Computed values

## Hf2BeB3 [Pmm2]
DFT-r2SCAN results
heat of formation: -0.88 eV atom⁻¹